First-principles data

| Crystal | Theory | Remark | Sheet carrier density [10¹²/cm²] | Average barrier height [eV] | Smallest out-of-plane buckling of a nitride atomic layer [angstrom] | Depth of the electron gas [angstrom] | Intersubband spacing [eV] |
|---|---|---|---|---|---|---|---|
| TiC on nitride planes Al·Al·Al·Al·Al·Al·Al·Al·Al·Al on GaN at −1% strain, In in channel plane 2 | LDA | planes in order from the GaN | 9.27 | 2.36 | 0.57 | 3.52 | 0.919 |
| TaC/10 ML AlN/GaN under +0% strain with In in channel plane 2 | PBE | planes in order from the GaN | 15.9 | 2.01 | 0.58 | 3.86 | 0.799 |
| TiN on nitride planes Al·Al·Al·Al·Al·Al·Al·Al·Al·Al·Ga on GaN at −2.2% strain, Al in channel plane 4 | PBE | planes in order from the GaN | 17.0 | 1.69 | 0.61 | 17.4 | 0.338 |
| HfN on nitride planes Al·Al·Al·Al·Al·Al·Al·Al·Al·Al on GaN at −2% strain, In in channel plane 2 | PBE | planes in order from the GaN | 38.5 | 1.49 | 0.60 | 3.70 | 1.05 |